First-principles data

Crystal; Space group; Method; Remark; Result
Rb2SnBr2Cl4; #139; PBEsol; -; "highest Γ-point phonon frequency of the simulation cell 291.7 cm⁻¹; energy of mixing ΔE_mix (reference states: Rb2SnBr6 and Rb2SnCl6, both in space group Fm-3m) 3.884 meV per atom"
LiAgS; #131; r2SCAN; -; highest Γ-point phonon frequency of the simulation cell 368.3 cm⁻¹
In2AlP2As; #119; PET-OMat-S (machine-learned potential); -; highest Γ-point phonon frequency of the simulation cell 385.8 cm⁻¹
MgCd3O4; #221; MACE-MPA-0 (machine-learned potential); -; highest Γ-point phonon frequency of the simulation cell 410.7 cm⁻¹
Zn3CdSe4; #215; PBE; -; "highest Γ-point phonon frequency of the simulation cell 193.0 cm⁻¹; energy of mixing ΔE_mix (reference states: CdSe and ZnSe, both in space group F-43m) 12.58 meV per atom"
Cs2LiSbIBr5; #8; PET-OMat-S (machine-learned potential); -; highest Γ-point phonon frequency of the simulation cell 216.1 cm⁻¹
Li3Au2F5; #71; PET-MAD-S 1.6 (machine-learned potential); doubtful: it relaxed to a cell whose proportions differ from the given one's by over 8%; highest Γ-point phonon frequency of the simulation cell 506.6 cm⁻¹
Li2SO; #186; MACE-MPA-0 (machine-learned potential); -; highest Γ-point phonon frequency of the simulation cell 717.9 cm⁻¹
Ba3SrAl2Nb2O12; #107; SevenNet-l3i5 (machine-learned potential); -; "highest Γ-point phonon frequency of the simulation cell 826.4 cm⁻¹; energy of mixing ΔE_mix (reference states: Sr2AlNbO6 and Ba2AlNbO6, both in space group P4/mmm) 1.865 meV per atom"
Ga4SbP3; #215; PBE; -; highest Γ-point phonon frequency of the simulation cell 323.9 cm⁻¹
Hf3TiO8; #121; PBE; -; highest Γ-point phonon frequency of the simulation cell 727.1 cm⁻¹
altaite (lead telluride); -; PBE; -; highest Γ-point phonon frequency of the simulation cell 72.01 cm⁻¹
Li3Sb (lithium antimonide); #71; r2SCAN; -; highest Γ-point phonon frequency of the simulation cell 406.7 cm⁻¹
AlGa3P4; #215; GFN1-xTB (tight binding); -; "highest Γ-point phonon frequency of the simulation cell 361.1 cm⁻¹; energy of mixing ΔE_mix (reference states: GaP and AlP, both in space group F-43m) -34.48 meV per atom"
Zn4Se3S; P-43m; PBE; -; "highest Γ-point phonon frequency of the simulation cell 268.9 cm⁻¹; energy of mixing ΔE_mix (reference states: ZnS and ZnSe, both in space group F-43m) 7.343 meV per atom"
Cu3VSe2S2; #35; PBE; -; "highest Γ-point phonon frequency of the simulation cell 424.2 cm⁻¹; energy of mixing ΔE_mix (reference states: Cu3VS4 and Cu3VSe4, both in space group P-43m) -2.132 meV per atom"
fluorite-type MgF2; Fm-3m; PBEsol; -; highest Γ-point phonon frequency of the simulation cell 468.4 cm⁻¹
Y3In2Ga2AlN8; #21; SevenNet-l3i5+D3(BJ) (machine-learned potential); -; highest Γ-point phonon frequency of the simulation cell 675.6 cm⁻¹
InGa3Sb3As; #38; PBE; -; "highest Γ-point phonon frequency of the simulation cell 217.2 cm⁻¹; energy of mixing ΔE_mix (reference states: InGa3Sb4 and InGa3As4, both in space group Amm2) 0.304 meV per atom"
InGaSe2; P4/nbm; PET-OMat-S (machine-learned potential); -; highest Γ-point phonon frequency of the simulation cell 237.5 cm⁻¹
HfTi3O8; #71; PBE; -; highest Γ-point phonon frequency of the simulation cell 777.2 cm⁻¹
NaLiCdSiO4; #25; PBEsol; -; highest Γ-point phonon frequency of the simulation cell 806.8 cm⁻¹
Ba6SiGeO10; #121; SevenNet-0 (machine-learned potential); -; highest Γ-point phonon frequency of the simulation cell 835.8 cm⁻¹
NaBiSO; #109; MACE-MPA-0 (machine-learned potential); -; highest Γ-point phonon frequency of the simulation cell 376.3 cm⁻¹
CdMgTe2; I-42d; PBE; -; highest Γ-point phonon frequency of the simulation cell 247.2 cm⁻¹
zinc blende SnSi; -; PBE; -; highest Γ-point phonon frequency of the simulation cell 336.9 cm⁻¹
Rb3TlGa4Se4Te4; #21; MACE-MPA-0 (machine-learned potential); -; "highest Γ-point phonon frequency of the simulation cell 240.1 cm⁻¹; energy of mixing ΔE_mix (reference states: TlGaSeTe and RbGaSeTe, both in space group Fmmm) 1.194 meV per atom"
Sr2ZrSnO6; #225; PBEsol; -; highest Γ-point phonon frequency of the simulation cell 828.4 cm⁻¹
YSc2AlN4; #47; PBE; -; highest Γ-point phonon frequency of the simulation cell 622.8 cm⁻¹
MgSiN2 (magnesium silicon nitride); #156; PET-OMAD-S (machine-learned potential); -; highest Γ-point phonon frequency of the simulation cell 1030 cm⁻¹
Ti2NbVO8; Immm; SevenNet-l3i5 (machine-learned potential); -; "highest Γ-point phonon frequency of the simulation cell 766.3 cm⁻¹; energy of mixing ΔE_mix (reference states: TiVO4 and TiNbO4, both in space group Cmmm) -81.90 meV per atom"
ScTi3N4; #221; SevenNet-0 (machine-learned potential); -; "highest Γ-point phonon frequency of the simulation cell 496.9 cm⁻¹; energy of mixing ΔE_mix (reference states: ScN and TiN, both in space group Fm-3m) 14.82 meV per atom"